First-principles data

Compound & Space group & Functional & Fermi-level density of states [per eV per atom] \\
\hline
intermetallic La4Pt5Au2 & P2/m, no. 10 & r²SCAN & 0.42 \\